[DFT-r2SCAN] Hf3Ru4Zn (P4/mmm): reflectivity (450 nm) = 45 %, reflectivity (550 nm) = 51 %, reflectivity (633 nm) = 49 %, reflectivity (650 nm) = 48 %
[r2SCAN+rVV10] Cs₄AgI₂Cl (P2/m): number of 3p electrons per chlorine atom in filled states = 5.8, occupied Cl 3p band centre relative to the VBM = -2.89 eV
[DFT-r2SCAN] MgRh2Ga (P4/mmm): interband ε_2 averaged over 800–2500 nm = 15
[DFT-r2SCAN] La12Ni6In (Im-3): free-carrier plasma energy without interband screening = 2.17 eV, lowest bulk plasmon energy = 10.82 eV, plasmonic figure of merit −ε′/ε″ at 633 nm = 0.37, solar absorptance at zero transmittance = 37 %, visible light transmittance of a 10 nm film = 27 %, interband ε_2 averaged over 800–2500 nm = 50
[DFT-r2SCAN] Ca3CuAg (P21/m): elastic stiffness constant C11 = 46.4 GPa, elastic stiffness constant C12 = 29.6 GPa, elastic stiffness constant C13 = 21.0 GPa, elastic stiffness constant C22 = 49.1 GPa, elastic stiffness constant C23 = 27.9 GPa, elastic stiffness constant C33 = 41.4 GPa
[r2SCAN+rVV10] Al₂AmBr₈ (P2/c): cell volume per atom = 31.9 Å^3/atom
[DFT-r2SCAN] SrCuMnS3 (P21/m): maximum sphere-projected spin moment = 3.76 μ_B
[DFT-r2SCAN] Sc₄RuAl (C2/c): free-carrier plasma energy without interband screening = 2.16 eV, minimum unscreened ħω_p over polarizations = 2.03 eV, lowest bulk plasmon energy = 12.56 eV, plasmonic figure of merit −ε′/ε″ at 633 nm = 0.12, solar absorptance at zero transmittance = 44 %, visible light transmittance of a 10 nm film = 32 %
[DFT-r2SCAN] HfTi₆Sn₆ (P6/mmm): average QTAIM atomic volume of Hf = 18.2 Å^3, average QTAIM atomic volume of Ti = 12.6 Å^3, average QTAIM atomic volume of Sn = 28.4 Å^3
[DFT-r2SCAN] InSn₅ (P1̄): number of 5s electrons per indium atom in filled states = 1.3, occupied In 5s band center relative to the Fermi level = -4.99 eV, number of 5p electrons per indium atom in filled states = 1.8, occupied In 5p band center relative to the Fermi level = -3.72 eV, number of 5s electrons per tin atom in filled states = 1.5, occupied Sn 5s band center relative to the Fermi level = -6.84 eV
[DFT-r2SCAN] L12 HfPt₃: ε″ (interband, 3 eV) = 32, ε″ (interband, 5 eV) = 9.9
[DFT-HSE06] RbYbHfF₇ (Cmcm): computed lowest direct bandgap = 2.03 eV, computed band-gap energy (incl. SOC) = 1.41 eV, computed E_g^dir (with SOC) = 1.41 eV
[DFT-r2SCAN] TiTa2W2Mo4 (C2/m): ε″ (interband, 3 eV) = 22, ε″ (interband, 5 eV) = 21
[DFT-r2SCAN] Pd8GaSb2 (Immm): gallium electric field gradient (V_zz) = 3.29 ×10²¹ V/m², η_Q(Ga) = 0.79, size of the Ga NMR quadrupolar coupling C_Q = 13.6 MHz, maximum gallium nuclear quadrupole resonance (NQR) frequency = 7.46 MHz, antimony electric field gradient (V_zz) = -3.38 ×10²¹ V/m², η_Q(Sb) = 0.59
[DFT-r2SCAN] Zr₆RhPt (R3̄): CIELAB lightness L* = 86, a* = -4, b* coordinate in CIELAB colour space = 4, CIELAB chroma = 6
[DFT-r2SCAN] strontium zirconate (SrZrO₃) (R3̄): electron effective mass m* = 2.00 m_e